{"formula": "AgAu₄Pt(010) surface", "sg": "No. 36", "case": "14.8 Å thick film", "xc": "r²SCAN", "average nearest-neighbor distance [Å]": 2.827, "shortest interatomic distance [Å]": 2.782}
{"formula": "BeGeSb₂(110) surface", "sg": "No. 122", "case": "10.3 Å thick film", "xc": "r²SCAN", "average nearest-neighbor distance [Å]": 2.480, "slab thickness between the outermost nuclei [Å]": 8.832, "shortest interatomic distance [Å]": 2.397}
{"formula": "Sc4PdCu2Ga", "sg": "R-3m", "case": "(10-10) surface, 6.6 Å film", "xc": "r²SCAN", "average nearest-neighbor distance [Å]": 2.696, "slab thickness between the outermost nuclei [Å]": 5.348, "shortest interatomic distance [Å]": 2.536}
{"formula": "Ba2Bi", "sg": "I4/mmm", "case": "(100) surface, 10.4 Å film", "xc": "r²SCAN", "average nearest-neighbor distance [Å]": 3.558, "slab thickness between the outermost nuclei [Å]": 9.755, "shortest interatomic distance [Å]": 3.418}
{"formula": "SnInSe₃(001) surface", "sg": "No. 2", "case": "14.4 Å thick film", "xc": "PBEsol", "average nearest-neighbor distance [Å]": 2.650, "slab thickness between the outermost nuclei [Å]": 13.72, "shortest interatomic distance [Å]": 2.585}
{"formula": "Sr2PtAl", "sg": "R3m", "case": "(11-20) surface, 8.7 Å film", "xc": "r²SCAN", "average nearest-neighbor distance [Å]": 2.760, "slab thickness between the outermost nuclei [Å]": 6.855, "shortest interatomic distance [Å]": 2.409}
{"formula": "Sc₂AsS(112̄0) surface", "sg": "No. 166", "case": "13.1 Å thick film", "xc": "r²SCAN", "average nearest-neighbor distance [Å]": 2.602, "slab thickness between the outermost nuclei [Å]": 11.78, "shortest interatomic distance [Å]": 2.499}
{"formula": "W₆Ta", "case": "(101̄0)-oriented film, ~10 Å slab cut parallel to {541} of the cubic parent structure, with Nb occupying the outermost W sites", "xc": "PBEsol", "average nearest-neighbor distance [Å]": 2.667, "distance between the outermost atomic planes [Å]": 9.526, "nearest-neighbour distance from a substitution site to the rest of the slab [Å]": 2.586}
{"formula": "vanadium tetraphosphide (VP₄)", "case": "(001)-oriented film, approximately 8 Å thick, with Sb on the outermost P sites", "xc": "PBEsol", "average nearest-neighbor distance [Å]": 2.252, "distance between the outermost atomic planes [Å]": 7.599, "nearest-neighbour distance from a substitution site to the rest of the slab [Å]": 2.527}
{"formula": "Cu₅AgNi₂(110) surface", "sg": "No. 25", "case": "4.2 Å thick film", "xc": "r²SCAN", "average nearest-neighbor distance [Å]": 2.448, "slab thickness between the outermost nuclei [Å]": 2.466, "shortest interatomic distance [Å]": 2.337}
{"formula": "Sc6As2S", "sg": "C2/m", "case": "(110) surface, 7.0 Å film", "xc": "r²SCAN", "average nearest-neighbor distance [Å]": 2.616, "slab thickness between the outermost nuclei [Å]": 5.908, "shortest interatomic distance [Å]": 2.467}
{"formula": "ZnCd₂SeTe₂(010) surface", "sg": "No. 8", "case": "8.8 Å thick film", "xc": "HSE06", "average nearest-neighbor distance [Å]": 2.571, "slab thickness between the outermost nuclei [Å]": 7.280, "shortest interatomic distance [Å]": 2.397}
{"formula": "KCNSe(010) surface", "sg": "No. 57", "case": "10.0 Å thick film", "xc": "r²SCAN", "average nearest-neighbor distance [Å]": 1.752, "slab thickness between the outermost nuclei [Å]": 9.166, "shortest interatomic distance [Å]": 1.177}
{"formula": "PtTeCl₂", "sg": "No. 2", "case": "2D slab, 4-layer", "xc": "r²SCAN+rVV10", "average nearest-neighbor distance [Å]": 2.459, "distance between the outermost atomic planes [Å]": 28.60, "mean interlayer spacing ⟨d⟩ [Å]": 7.389}
{"formula": "ZrSc₅P₆(010) surface", "sg": "No. 12", "case": "5.6 Å thick film", "xc": "r²SCAN", "average nearest-neighbor distance [Å]": 2.604, "slab thickness between the outermost nuclei [Å]": 3.902, "shortest interatomic distance [Å]": 2.546}
{"formula": "Cu₈Pt(001) surface", "sg": "No. 139", "case": "3.6 Å thick film", "xc": "r²SCAN", "average nearest-neighbor distance [Å]": 2.464, "slab thickness between the outermost nuclei [Å]": 1.756, "shortest interatomic distance [Å]": 2.451}
{"formula": "thallium(III) selenide (Tl₂Se₃)", "sg": "No. 15", "case": "(010) facet, 6.3 Å thick film", "xc": "r²SCAN", "average nearest-neighbor distance [Å]": 2.689, "slab thickness between the outermost nuclei [Å]": 4.126, "shortest interatomic distance [Å]": 2.380}
{"formula": "Cs2Ga3", "sg": "I4/mmm", "case": "(101) surface, 17.3 Å film", "xc": "r²SCAN", "average nearest-neighbor distance [Å]": 3.047, "slab thickness between the outermost nuclei [Å]": 17.23, "shortest interatomic distance [Å]": 2.535}
{"formula": "SnPbS₂(010) surface", "sg": "No. 12", "case": "8.2 Å thick film", "xc": "r²SCAN", "average nearest-neighbor distance [Å]": 2.652, "slab thickness between the outermost nuclei [Å]": 6.752, "shortest interatomic distance [Å]": 2.611}
{"formula": "GaRhZr₄(100) surface", "sg": "No. 97", "case": "9.9 Å thick film", "xc": "r²SCAN", "average nearest-neighbor distance [Å]": 2.702, "slab thickness between the outermost nuclei [Å]": 8.170, "shortest interatomic distance [Å]": 2.541}
{"formula": "CuAg₄(100) surface", "sg": "No. 87", "case": "9.5 Å thick film", "xc": "r²SCAN", "average nearest-neighbor distance [Å]": 2.746, "slab thickness between the outermost nuclei [Å]": 8.808, "shortest interatomic distance [Å]": 2.715}
{"formula": "Ag₂Pt(101̄1) surface", "sg": "No. 164", "case": "9.2 Å thick film", "xc": "r²SCAN", "average nearest-neighbor distance [Å]": 2.755, "slab thickness between the outermost nuclei [Å]": 8.527, "shortest interatomic distance [Å]": 2.680}
{"formula": "Ir₂Ti₂Y(100) surface", "sg": "No. 139", "case": "4.2 Å thick film", "xc": "r²SCAN", "average nearest-neighbor distance [Å]": 2.458, "slab thickness between the outermost nuclei [Å]": 2.196, "shortest interatomic distance [Å]": 2.346}
{"formula": "CdCa₂AsSb(100) surface", "sg": "No. 36", "case": "4.4 Å thick film", "xc": "HSE06", "average nearest-neighbor distance [Å]": 2.806, "slab thickness between the outermost nuclei [Å]": 2.551, "shortest interatomic distance [Å]": 2.720}
{"formula": "MnTa₃(110) surface", "sg": "No. 123", "case": "4.4 Å thick film", "xc": "r²SCAN", "average nearest-neighbor distance [Å]": 2.484, "slab thickness between the outermost nuclei [Å]": 2.179, "shortest interatomic distance [Å]": 2.407}
{"formula": "CuAuZr(100) surface", "sg": "No. 107", "case": "8.5 Å thick film", "xc": "r²SCAN", "average nearest-neighbor distance [Å]": 2.716, "slab thickness between the outermost nuclei [Å]": 6.728, "shortest interatomic distance [Å]": 2.658}
{"formula": "güggenite (Cu₂MgO₃)", "case": "(010) facet, 4.7 Å thick film", "xc": "PBEsol", "average nearest-neighbor distance [Å]": 2.014, "slab thickness between the outermost nuclei [Å]": 2.738, "shortest interatomic distance [Å]": 2.014}
{"formula": "Ga₃ZnY", "case": "(100)-oriented film, approximately 8 Å thick, with Sn on the outermost Ga sites", "xc": "PBEsol", "average nearest-neighbor distance [Å]": 2.651, "distance between the outermost atomic planes [Å]": 7.925, "nearest-neighbour distance from a substitution site to the rest of the slab [Å]": 2.593}
{"formula": "SnHgTl₂Te₄(100) surface", "sg": "No. 121", "case": "16.8 Å thick film", "xc": "HSE06", "average nearest-neighbor distance [Å]": 2.966, "slab thickness between the outermost nuclei [Å]": 15.96, "shortest interatomic distance [Å]": 2.753}
{"formula": "TlBa₂PCl₂(112̄0) surface", "sg": "No. 187", "case": "4.4 Å thick film", "xc": "r²SCAN", "average nearest-neighbor distance [Å]": 3.012, "slab thickness between the outermost nuclei [Å]": 2.427, "shortest interatomic distance [Å]": 2.997}
{"formula": "BiHgCsF₆(112̄0) surface", "sg": "No. 149", "case": "6.2 Å thick film", "xc": "r²SCAN", "average nearest-neighbor distance [Å]": 2.163, "slab thickness between the outermost nuclei [Å]": 4.919, "shortest interatomic distance [Å]": 1.985}
{"formula": "BiSc₂Te(112̄0) surface", "sg": "No. 166", "case": "4.2 Å thick film", "xc": "r²SCAN", "average nearest-neighbor distance [Å]": 2.835, "slab thickness between the outermost nuclei [Å]": 3.004, "shortest interatomic distance [Å]": 2.823}